PET-OMat-S+D3(BJ) (machine-learned potential) gives CuSiO3 (Pmma) (-1.6% biaxial strain in the (001) plane) (remark: not the ground state) an E_strained − E_unstrained of 3.063 meV/atom and an average in-plane stress (tensile positive) of -2.666 GPa.
CHGNet 0.3.0 (machine-learned potential) gives cubic SrVO3 (Pm-3m, no. 221) ([110] axis strained by +1.5%, remaining dimensions unchanged) an E_strained − E_unstrained of 1.555 meV/atom and a longitudinal stress in uniaxial tension (+) or compression (−) of 2.853 GPa.
PET-OMat-S (machine-learned potential) predicts that CaLaIrZn (Amm2, no. 38) (uniaxial strain ε = -1.5% along [001]) has an E_strained − E_unstrained of 0.935 meV/atom and a longitudinal stress in uniaxial tension (+) or compression (−) of -0.827 GPa.
EAM (force field) predicts that Co2Pt2PdNi (P4mm) (+1.5% biaxial strain in the (001) plane, other dimensions held) has an E_strained − E_unstrained of 7.737 meV/atom and an average in-plane stress (tensile positive) of 6.246 GPa.
PET-OMat-S (machine-learned potential) predicts that HgInAsSe (R3m) (+2.25% shear strain between [1-100] and [11-20]) has an E_strained − E_unstrained of 0.949 meV/atom and a stress in shear of 0.466 GPa.
DFT-r2SCAN predicts that ordered Cd0.5Hg0.5S0.5Se0.5 (P3m1, no. 156) (-0.8% biaxial strain parallel to (0001)) has an E_strained − E_unstrained of 1.039 meV/atom and an average in-plane stress (tensile positive) of -0.696 GPa.
MACE-MPA-0 (machine-learned potential) predicts that Ba2YZrO6 (C2/m, no. 12) (+1.5% biaxial strain parallel to (010)) has an E_strained − E_unstrained of 4.150 meV/atom and an average in-plane stress (tensile positive) of 2.650 GPa.
DFT-r2SCAN gives Ba2SrWO6 (C2/m, no. 12) ((010) plane strained biaxially by +2.25%, remaining dimensions unchanged) an E_strained − E_unstrained of 11.66 meV/atom and an average in-plane stress (tensile positive) of 5.244 GPa.
DFT-r2SCAN predicts that ordered Y2Se0.5Te2.5 (C2/m, no. 12) (+1.2% biaxial strain parallel to (010)) has an E_strained − E_unstrained of 2.127 meV/atom and an average in-plane stress (tensile positive) of 0.830 GPa.
DFT-r2SCAN predicts that ZnGaF5 (Immm, no. 71) (uniaxial strain ε = -3% along [100]) (remark: doubtful: two programs disagree under PBEsol) has an E_strained − E_unstrained of 9.249 meV/atom.
DFT-HSE06 gives Ti4AlN3 (P63/mmc) (+3.6% shear strain between [1-100] and [11-20]) an E_strained − E_unstrained of 7.491 meV/atom and a stress in shear of 5.962 GPa.
PET-OMat-S (machine-learned potential) gives Ba3Sr5Mg (Imm2) (+1.5% biaxial strain in the (010) plane) an E_strained − E_unstrained of 1.213 meV/atom and an average in-plane stress (tensile positive) of 0.219 GPa.
MACE-MPA-0 (machine-learned potential) gives SnO2 (I4/m, no. 87) ([100]–[001] shear strain: +1.12%) an E_strained − E_unstrained of 0.307 meV/atom and a stress in shear of 0.562 GPa.
PET-OMAD-S (machine-learned potential) predicts that TaMoN (P4/nmm, no. 129) (uniaxial strain ε = -1% along [001]) has an E_strained − E_unstrained of 1.839 meV/atom and a longitudinal stress in uniaxial tension (+) or compression (−) of -4.920 GPa.
SevenNet-0 (machine-learned potential) gives Ca4Mg2As2BiSb (Cm, no. 8) (uniaxial strain ε = +1% along [001]) an E_strained − E_unstrained of 0.332 meV/atom and a longitudinal stress in uniaxial tension (+) or compression (−) of 0.377 GPa.
PET-OMat-S (machine-learned potential) predicts that MnCo3Al2 (P-3m1, no. 164) (uniaxial strain ε = +1.5% along [0001]) has an E_strained − E_unstrained of 2.539 meV/atom and a longitudinal stress in uniaxial tension (+) or compression (−) of 4.604 GPa.
PET-OMat-S (machine-learned potential) predicts that In7PAs4Sb2 (R3m, no. 160) ((10-10) plane strained biaxially by +4.5%, remaining dimensions unchanged) has an E_strained − E_unstrained of 37.35 meV/atom and an average in-plane stress (tensile positive) of 3.846 GPa.
PET-OMat-S (machine-learned potential) gives Co2AgNi5 (P2, no. 3) (+1.5% biaxial strain parallel to (001)) an E_strained − E_unstrained of 5.512 meV/atom and an average in-plane stress (tensile positive) of 4.870 GPa.
GFN1-xTB (tight binding) gives ordered Sn0.5Si6.5Pb (P-42m, no. 111) (-1.2% biaxial strain parallel to (001)) an E_strained − E_unstrained of 2.250 meV/atom and an average in-plane stress (tensile positive) of -1.213 GPa.
MACE-MPA-0 (machine-learned potential) predicts that Zr8Fe3Pt (C222) (+2.4% shear strain between [001] and [010]) has an E_strained − E_unstrained of 0.752 meV/atom and a stress in shear of 0.525 GPa.
r²SCAN+rVV10 predicts that gray As (R-3m, no. 166) (-2.4% biaxial strain parallel to (0001)) has an E_strained − E_unstrained of 7.066 meV/atom and an average in-plane stress (tensile positive) of -1.807 GPa.
PET-OMat-S (machine-learned potential) gives Ta2Cr2AlC3 (P63/mmc, no. 194) (+1% biaxial strain parallel to (0001)) an E_strained − E_unstrained of 3.148 meV/atom and an average in-plane stress (tensile positive) of 4.249 GPa.
MACE-MPA-0 (machine-learned potential) predicts that MnCr2SiSe6 (R3, no. 146) (-1% biaxial strain parallel to (0001)) has an E_strained − E_unstrained of 1.580 meV/atom and an average in-plane stress (tensile positive) of -1.258 GPa.
PET-MAD-S 1.6+D3(BJ) (machine-learned potential) predicts that Ba3As2S8 (P-3m1, no. 164) (-0.75% biaxial strain parallel to (0001)) has an E_strained − E_unstrained of 0.723 meV/atom and an average in-plane stress (tensile positive) of -0.615 GPa.
SevenNet-l3i5 (machine-learned potential) predicts that X2 phase Y2SiO5 (+1% biaxial strain parallel to (001)) has an E_strained − E_unstrained of 1.859 meV/atom and an average in-plane stress (tensile positive) of 2.111 GPa.
DFT-PBEsol gives Mg2Hg2SSe3 (R3m) (-0.75% uniaxial strain along [1-100]) an E_strained − E_unstrained of 0.196 meV/atom and a longitudinal stress in uniaxial tension (+) or compression (−) of -0.298 GPa.
rSCAN gives C3Si (Pmma) (+3% biaxial strain in the (001) plane) an E_strained − E_unstrained of 25.05 meV/atom and an average in-plane stress (tensile positive) of 17.11 GPa.
DFT-r2SCAN predicts that InMnVF6 (P312, no. 149) (uniaxial strain ε = -2.4% along [11-20]) (remark: doubtful: the cells may be in different spin or electronic states, so their differences needn't come from the stated change) has an E_strained − E_unstrained of -24.11 meV/atom.
PET-MAD-S 1.6+D3(BJ) (machine-learned potential) gives TeI4 (I41/amd) (+0.75% uniaxial strain along [001]) an E_strained − E_unstrained of 0.118 meV/atom and a longitudinal stress in uniaxial tension (+) or compression (−) of 0.125 GPa.
PET-OMat-S (machine-learned potential) predicts that Al2B4As3PSb2 (Cm, no. 8) ([010] axis strained by +3%, remaining dimensions unchanged) has an E_strained − E_unstrained of 8.136 meV/atom and a longitudinal stress in uniaxial tension (+) or compression (−) of 4.684 GPa.
SevenNet-0 (machine-learned potential) predicts that Na4CdAs2 (R-3m, no. 166) (+2.4% biaxial strain parallel to (0001)) has an E_strained − E_unstrained of 3.244 meV/atom and an average in-plane stress (tensile positive) of 0.719 GPa.
PET-MAD-S 1.6 (machine-learned potential) gives ordered BeHg0.5Zn0.5Te0.5Se1.5 (Cm, no. 8) ((001) plane strained biaxially by +1.6%, remaining dimensions unchanged) an E_strained − E_unstrained of 4.838 meV/atom and an average in-plane stress (tensile positive) of 2.044 GPa.